Simulation summary

With r²SCAN+rVV10, we obtain for SrSc₂Po₄ [No. 13] an electron band mass of 0.58 m₀.
Calculations on GaCrO₃ [No. 161] with r²SCAN+U+rVV10 yield an electron band mass of 2.11 m₀.
With r²SCAN, we obtain for LiSbS₂ [No. 9] an electron band mass of 0.33 m₀.
With r²SCAN, we obtain for 2H-tungsten diselenide an electron band mass of 0.58 m₀.
With r²SCAN+rVV10, we obtain for NaCaIBr₂ [No. 63] an electron band mass of 0.86 m₀.
With r²SCAN, we obtain for LuInS₂ [No. 166] an electron band mass of 0.86 m₀.
With r²SCAN, we obtain for KLiZnS₂ [No. 156] an electron band mass of 0.27 m₀.
Calculations on TlBa₂TaO₆ [No. 148] with r²SCAN yield an electron band mass of 0.38 m₀.
Calculations on SrCaPb₂S₄ [No. 99] with r²SCAN yield an electron band mass of 0.31 m₀.
With r²SCAN, we obtain for thallium antimony sulfide [No. 15] an electron band mass of 0.38 m₀.
Calculations on LiGa2SbO6 [Pmn21] with r²SCAN yield an electron band mass of 0.33 m₀.
Calculations on vanadium monoxide [No. 59] with r²SCAN+rVV10 yield an electron band mass of 0.98 m₀.
With r²SCAN+rVV10, we obtain for CsCrSnSe4 [Pm] an electron band mass of 0.59 m₀.
With r²SCAN, we obtain for β-BaCu₂S₂ an electron band mass of 0.33 m₀.
Calculations on cesium peroxide [No. 71] with r²SCAN yield an electron band mass of 0.66 m₀.
Calculations on Sn2SI2 [R-3m] with r²SCAN yield an electron band mass of 0.31 m₀.